We ran HSE06 on r²SCAN geometries on an O atom (bonded to 1 In, 1 Ga and 2 Zn; 3.60 Å from the defect) at interstitial H (charge +1; as a hydroxyl; nearest metals In at 2.4 Å, Zn at 2.5 Å, Zn at 2.6 Å, In at 2.6 Å and Ga at 2.7 Å) in amorphous form of InGaZnO4 (remark: such values missed their lab check; a learned potential made the glass) and found that its ¹⁷O C_Q is 3.28 MHz.